First-principles data

compound; space group; functional; result
NiAl₂; Fm3̄m, #225; PET-OMat-S (machine-learned potential); "shear modulus (VRH average) 37.20 GPa; VRH Young's modulus 99.94 GPa; elastic modulus C11 154.3 GPa; elastic modulus C12 82.34 GPa; elastic modulus C44 38.03 GPa; Hill-averaged Poisson ratio 0.343"
Ti2Ag2CoCuAl2; P-4m2; PET-OMat-S (machine-learned potential); "shear modulus (VRH average) 32.26 GPa; VRH Young's modulus 89.32 GPa; elastic modulus C11 198.8 GPa; elastic modulus C12 67.66 GPa; elastic modulus C13 120.9 GPa; elastic modulus C33 144.7 GPa"
PdAuAgSn₂; P3m1, #156; PET-OMat-S (machine-learned potential); "shear modulus (VRH average) 8.87 GPa; VRH Young's modulus 25.66 GPa; elastic modulus C11 91.33 GPa; elastic modulus C12 81.09 GPa; elastic modulus C13 64.38 GPa; elastic modulus C33 119.3 GPa"
CsNa₂BiSe₄; I4̄2m, #121; vdW-DF-cx; "shear modulus (VRH average) 6.04 GPa; VRH Young's modulus 16.46 GPa; elastic modulus C11 41.17 GPa; elastic modulus C12 20.77 GPa; elastic modulus C13 11.43 GPa"
rubidium hexafluororuthenate(V) (RbRuF₆); R3̄m, #166; DFT (PBEsol); "shear modulus (VRH average) 7.75 GPa; VRH Young's modulus 20.15 GPa; elastic modulus C11 31.85 GPa; elastic modulus C12 13.47 GPa; elastic modulus C13 7.08 GPa; elastic modulus C33 32.29 GPa"
V₂NbB₄; Immm, #71; PET-OMat-S (machine-learned potential); "shear modulus (VRH average) 212.2 GPa; VRH Young's modulus 500.7 GPa; Hill-averaged Poisson ratio 0.180; speed of sound (longitudinal, polycrystalline) 9.437 km/s; transverse elastic wave velocity in the polycrystal 5.897 km/s; Debye temperature Θ_D from the average sound velocity 921.3 K"
Mg₄Pt₂PdIn; R3̄m, #166; PET-OMat-S (machine-learned potential); "shear modulus (VRH average) 26.41 GPa; VRH Young's modulus 72.12 GPa; elastic modulus C11 148.2 GPa; elastic modulus C12 73.08 GPa; elastic modulus C13 50.57 GPa; elastic modulus C33 160.0 GPa"
cadmium gallium oxide (CdGa₂O₄); P4̄2m, #111; r2SCAN meta-GGA; "shear modulus (VRH average) 30.69 GPa; VRH Young's modulus 83.60 GPa; elastic modulus C11 119.3 GPa; elastic modulus C12 102.6 GPa; elastic modulus C13 75.70 GPa"